Crystal	Symmetry	Method	Result
EuBi2O4I	P4/mmm	DFT-r2SCAN	magnitude of the O quadrupole coupling constant 4.14 MHz; highest O NQR frequency 1.14 MHz; EFG V_zz (I) 11.9 ×10²¹ V/m²; I quadrupolar asymmetry parameter η_Q 0.00; magnitude of the I quadrupole coupling constant 197 MHz; highest I NQR frequency 59.2 MHz
Ba2CaCu3O6	P4/mmm	r²SCAN+U	magnitude of the Ca quadrupole coupling constant 1.48 MHz; highest Ca NQR frequency 0.316 MHz
CGe2Mn2Sc2	I4/mmm	DFT-r2SCAN	magnitude of the Mn quadrupole coupling constant 79.5 MHz; highest Mn NQR frequency 23.8 MHz; EFG V_zz (Ge) 3.61 ×10²¹ V/m²; Ge quadrupolar asymmetry parameter η_Q 0.00; magnitude of the Ge quadrupole coupling constant 17.1 MHz; highest Ge NQR frequency 2.85 MHz
AgAlCs2Sb2	Ibam	r²SCAN+rVV10	magnitude of the Sb quadrupole coupling constant 53.7 MHz; highest Sb NQR frequency 14.3 MHz
BrCdCl2Rb	P4/mmm	r²SCAN+rVV10	magnitude of the Cl quadrupole coupling constant 24.7 MHz; highest Cl NQR frequency 12.3 MHz
Br6KTi2	C2/m	r²SCAN+U+rVV10	magnitude of the Ti quadrupole coupling constant 29.8 MHz; highest Ti NQR frequency 6.11 MHz
Bi2MoSc6	P-62m	DFT-r2SCAN	magnitude of the Bi quadrupole coupling constant 3.57 MHz; highest Bi NQR frequency 0.596 MHz
VCrNiPt	Pmmm	DFT-r2SCAN	magnitude of the Cr quadrupole coupling constant 4.85 MHz; highest Cr NQR frequency 2.53 MHz; EFG V_zz (Ni) -0.52 ×10²¹ V/m²; Ni quadrupolar asymmetry parameter η_Q 0.51; magnitude of the Ni quadrupole coupling constant 2.03 MHz; highest Ni NQR frequency 1.06 MHz